compound & space group & case & theory & Fermi-level DOS per atom [states/(eV atom)] \\
\hline
AlRu & Pm-3m & randomly distributed substitutional Hf on Al sites, 11.8 per 100 lattice sites, or 24% of the Al sites & DFT-PBEsol & 0.78 \\